First-principles data

## LaCsS2 (R-3m), +1.6% biaxial strain in the (11-20) plane
GGA-PBEsol results
lowest zone-center optical phonon frequency (negative if imaginary): 50.08 cm^-1
average ε∞: 4.905
mean long-wavelength refractive index: 2.215

## In2Sn (Fm-3m)
GGA-PBEsol results
remark: doubtful: differences from other cells or methods may come from unequal k-meshes, smearings or other settings
lowest zone-center optical phonon frequency (negative if imaginary): 90.44 cm^-1

## Ge5S2SeTe2 (I4mm)
PET-MAD-S 1.6 (machine-learned potential) results
lowest zone-center optical phonon frequency (negative if imaginary): -143.0 cm^-1

## GaNi2Co (P4/mmm)
r²SCAN results
lowest zone-center optical phonon frequency (negative if imaginary): 173.6 cm^-1